Computed values

According to HSE06 on r²SCAN geometries, an O atom (bonded to 1 In, 2 Ga and 1 Zn; 3.96 Å from the defect) at interstitial H (charge -1; as H on metal; nearest metals Ga at 1.8 Å, Zn at 1.8 Å, Zn at 2.0 Å, Ga at 2.7 Å and In at 3.5 Å) in a-InGaZnO4 model prepared by cooling at 270 K/ps (remark: such values missed their lab check; a learned potential made the glass; usually not the lowest form at this charge) has a ¹⁷O C_Q of -2.58 MHz. At the HSE06 on r²SCAN geometries level, an O atom (bonded to 3 In and 1 Zn; to 2 In and 1 Zn without the defect; 3.56 Å from the defect) at an O vacancy (charge 0; the missing O was bonded to 3 In and 1 Zn; nearest metals Zn at 1.6 Å, In at 1.9 Å, In at 2.5 Å, In at 2.9 Å and In at 3.1 Å) in amorphous In-Ga-Zn-O (In:Ga:Zn = 3:1:2) (remark: such values missed their lab check; a learned potential made the glass; it may ionize in a larger cell) shows a ¹⁷O C_Q of 2.13 MHz. At the HSE06 on r²SCAN geometries level, an O atom (bonded to 1 In, 1 Ga and 1 Zn; 2.96 Å from the defect) at an O vacancy (charge 0; the missing O was bonded to 3 Ga; nearest metals Ga at 1.4 Å, Ga at 1.7 Å, Ga at 1.9 Å, Zn at 3.5 Å and Zn at 3.5 Å) in amorphous In-Ga-Zn-O (In:Ga:Zn = 1:3:2) (remark: such values missed their lab check; a learned potential made the glass) shows a ¹⁷O C_Q of 4.83 MHz. At the LAK on r²SCAN geometries level, an O atom (bonded to 1 In, 1 Ga and 1 Zn; to 1 In, 1 Ga and 2 Zn without the defect; 2.39 Å from the defect) at an O vacancy (charge 0; the missing O was bonded to 1 In, 1 Ga and 2 Zn; nearest metals Zn at 1.6 Å, In at 1.9 Å, Zn at 2.3 Å, Ga at 2.5 Å and Zn at 3.2 Å) in amorphous In-Ga-Zn-O (In:Ga:Zn = 1:1:2) (remark: such values missed their lab check; a learned potential made the glass; it may ionize in a larger cell; includes a lasting rearrangement of the glass) shows a ¹⁷O C_Q of 3.24 MHz. According to r²SCAN with semicore states, an O atom (bonded to 3 In and 1 Zn at 2.10 to 2.15 Å) in amorphous In-Ga-Zn-O (In:Ga:Zn = 4:1:1) (defect-free, melt-quenched sample 1) (remark: such values missed their lab check; a learned potential made the glass) has a ¹⁷O C_Q of 2.27 MHz. According to r²SCAN, an O atom (bonded to 2 In and 2 Zn; 3.91 Å from the defect) at interstitial H (charge +1; as a hydroxyl; nearest metals Zn at 2.4 Å, Zn at 2.5 Å, Zn at 2.6 Å, In at 2.7 Å and Zn at 2.8 Å) in amorphous In-Zn-O with In:Zn = 1:3 (remark: such values missed their lab check; a learned potential made the glass; includes a lasting rearrangement of the glass) has a ¹⁷O C_Q of -1.95 MHz and a η (EFG) of 0.80. According to LAK on r²SCAN geometries, an O atom (bonded to 2 In and 2 Zn at 1.89 to 2.29 Å) in amorphous In-Ga-Zn-O (In:Ga:Zn = 5:1:3) (defect-free, melt-quenched sample 4) (remark: such values missed their lab check; a learned potential made the glass) has a ¹⁷O C_Q of 1.65 MHz. According to LAK on r²SCAN geometries, an O atom (bonded to 2 In and 2 Ga; 3.31 Å from the defect) at an O vacancy holding two H (charge 0; as two H on metals; the missing O was bonded to 1 In and 2 Ga; nearest metals Ga at 1.9 Å, Ga at 2.0 Å, In at 2.2 Å, In at 3.2 Å and Ga at 3.2 Å) in amorphous In-Ga-O with In:Ga = 1:1 (remark: such values missed their lab check; a learned potential made the glass) has a ¹⁷O C_Q of -3.20 MHz. At the r²SCAN level, an O atom (bonded to 3 In and 1 Ga at 1.89 to 2.23 Å) in amorphous In-Ga-Zn-O (In:Ga:Zn = 10:1:1) (defect-free, melt-quenched sample 2) (remark: such values missed their lab check; a learned potential made the glass; the sign means little, as η is near 1) shows a ¹⁷O C_Q of -1.67 MHz and a η (EFG) of 0.92. According to LAK on r²SCAN geometries, an O atom (bonded to 1 In and 2 Ga; to 1 In and 1 Ga without the defect; 2.62 Å from the defect) at interstitial H (charge -1; as H on metal; nearest metals Ga at 1.6 Å, Ga at 2.5 Å, In at 2.7 Å, Ga at 2.9 Å and Ga at 3.4 Å) in amorphous In-Ga-Zn-O (In:Ga:Zn = 1:4:1) (remark: such values missed their lab check; a learned potential made the glass; usually not the lowest form at this charge) has a ¹⁷O C_Q of 3.93 MHz. At the LAK on r²SCAN geometries level, an O atom (bonded to 1 In and 2 Zn at 1.91 to 2.13 Å) in amorphous In-Ga-Zn oxide (In:Ga:Zn = 4:2:3) (defect-free, quenched sample 4) (remark: such values missed their lab check; a learned potential made the glass) shows a ¹⁷O C_Q of 3.79 MHz.